Computed values

Ge(100)-(2×1), with one OH and one H on each dimer, and every OH on the same side of the row, etch step (*Ge)2(*GeH)Ge(OH) + H2O(g) + H2O(g) → (*Ge)2Ge(OH)2 + *GeH2 + H2O(g) (H2O breaking the Ge-Ge dimer bond, with a second H2O as the proton's relay), at the Ge that starts bonded to O at 1.80, Ge at 2.44, Ge at 2.45 and Ge at 2.51 Å, whose 2.51 Å bond breaks, 1.28 nm² cell
functional: RPBE//r2SCAN+rVV10
remark: not checked against measurements
combined adsorption energy E_ads of both molecules in the pre-reaction complex (negative if favourable): -0.53 eV
ΣE(isolated products) − ΣE(isolated reactants): 0.48 eV
E(adsorbed products) − E(separated reactants): 0.40 eV
desorption energy E_des of the volatile product: 0.08 eV

β-Si₃N₄(0001) surface with 6.0 NH₂/nm² and 6.0 NH/nm², reaction N-Ti(NMe2)3* + NH3 + NH3 → N-Ti(NH2)(NMe2)2* + HNMe2 + NH3 (co-reactant's ligand exchange; following N-H* + Ti(NMe2)4 → N-Ti(NMe2)3* + HNMe2; the grafted Ti is bonded to one NH of the surface), lateral cell size 1.50 nm²
functional: HSE06-D3(BJ)//r2SCAN+rVV10
remark: not checked against measurements
E_ads of both molecules co-adsorbed before reaction, negative when bound: -0.62 eV
final-state energy with the by-product desorbed, referenced to the isolated reactants: 0.07 eV
final-state energy with the by-product desorbed, referenced to the isolated reactants (best site found): -0.07 eV
ΔE_rxn from separated reactants to products still adsorbed on the surface: -0.21 eV
energy of desorption of both gaseous products: 0.29 eV

NH₂/H-terminated Si(100)-(2×1) (one of each per dimer, all NH₂ on one side of the row), etch step (*Si)2(*SiH)Si(NH2) + HF(g) + H2O(g) → (*Si)2SiF(NH2) + *SiH2 + H2O(g) (HF breaking the Si-Si dimer bond, with H2O as the proton's relay), 1.18 nm² slab model
functional: RPBE//r2SCAN+rVV10
remark: not checked against measurements
combined adsorption energy E_ads of both molecules in the pre-reaction complex (negative if favourable): -0.60 eV

a-SiO₂ surface, OH coverage 4.1 nm⁻², etch step (*O)3Si(OH) + HF(g) + NH3(g) → (*O)3SiF + H2O(g) + NH3(g) (HF replacing OH, with NH3 as the proton's relay), initial d(Si–O) = 1.59, 1.61, 1.64, 1.65 Å at one Si site, 1.45 nm² supercell
functional: ωB97M-V//r2SCAN+rVV10 with a CCSD(T) cluster correction
remark: not checked against measurements; a proton is already shared or passed in the adsorbed state; one patch of a glass that a learned potential made; one site of one small amorphous model; the surface is metastable, as it has a lower form
combined adsorption energy of the two reactant molecules before reaction (negative = exothermic): -1.53 eV

Si₀.₅Ge₀.₅(100) with Si–OH and Ge–H on every dimer, alternating between the two sides of the row, etch step (*Ge)(*GeH)(*Si)Si(OH) + HF(g) + H2O(g) → (*Ge)(*Si)SiF(OH) + *GeH2 + H2O(g) (HF breaking the Si-Ge dimer bond, with H2O as the proton's relay), scission of the 2.46 Å bond at the Si center initially coordinated by one O (1.66 Å), one Si (2.36 Å) and two Ge (2.40, 2.46 Å), 1.22 nm² cell
functional: rev-vdW-DF2//r2SCAN+rVV10
remark: not checked against measurements; one random arrangement of the alloy
combined adsorption energy E_ads of both molecules in the pre-reaction complex (negative if favourable): -1.24 eV
ΣE(isolated products) − ΣE(isolated reactants): -1.38 eV

hydroxylated In₂O₃(111) (bixbyite) carrying 3.4 bridging OH groups per nm², etch step *In + *OH + HCl(g) + H2O(g) → *In-Cl + H2O(g) + H2O(g) (HCl turning OH into H2O, with H2O as the proton's relay), 1.78 nm² slab model
functional: RPBE//r2SCAN+rVV10
remark: not checked against measurements
combined adsorption energy E_ads of both molecules in the pre-reaction complex (negative if favourable): -0.19 eV
ΣE(isolated products) − ΣE(isolated reactants): -0.85 eV
E(adsorbed products) − E(separated reactants): -1.32 eV

amorphous Si2N2O with 1.7 NH2, 3.4 OH and 3.4 NH per nm², etch step (*N)(*O)2Si(NH2) + HF(g) + NH3(g) → (*N)(*O)2SiF + NH3(g) + NH3(g) (HF replacing NH2, with NH3 as the proton's relay), at the Si that starts bonded to O at 1.63, O at 1.64, N at 1.71 and N at 1.72 Å, whose 1.71 Å bond breaks, 1.18 nm² cell
functional: rev-vdW-DF2//r2SCAN+rVV10
remark: not checked against measurements; a proton is already shared or passed in the adsorbed state; one patch of a glass that a learned potential made; one site of one small amorphous model; other bonds change too; the surface is metastable, as it has a lower form
combined adsorption energy E_ads of both molecules in the pre-reaction complex (negative if favourable): -1.67 eV

GaAs(110), with one OH on each top Ga and one H on each top As, etch step *Ga + *OH + HCl(g) + H2O(g) → *Ga-Cl + H2O(g) + H2O(g) (HCl turning OH into H2O, with H2O as the proton's relay), 1.35 nm² cell
functional: rev-vdW-DF2//r2SCAN+rVV10
remark: not checked against measurements; the surface is metastable, as it has a lower form
combined adsorption energy of the two reactant molecules before reaction (negative = exothermic): -1.08 eV
energy change of reaction, separated reactants to products after desorption: -0.52 eV
energy of the separated products relative to the separated reactants, at the most favourable site found: -0.77 eV
reaction energy to the adsorbed products, referenced to the separated reactants, excluding desorption: -1.77 eV